First-principles data

Formula; System; Theory; Remark; Result
Ni-terminated δ-Ni2Si(100) slab with O in a subsurface interstitial position; axes b < a < c, 1.9 O atoms/nm², most stable site up to 2.15 Å deep; rev-vdW-DF2; a whole plane shifted sideways, so it may depend on the slab's size; "z(O) − z(top atoms of clean surface) -2.16 Å; shortest O–Si distance 1.77 Å; shortest O–Ni distance 2.01 Å; atoms-in-molecules (AIM) charge of oxygen -1.47 e"
the transition state for diffusion of O into the Co/Si-terminated CoSi2(110) surface; 1.2 O atoms/nm², between its most stable site up to 2.15 Å deep and that 2.15 to 4.3 Å deep; rev-vdW-DF2; -; "z(O) − z(top atoms of clean surface) -1.64 Å; shortest O–Si distance 1.72 Å; shortest O–Co distance 1.89 Å; atoms-in-molecules (AIM) charge of oxygen -1.54 e"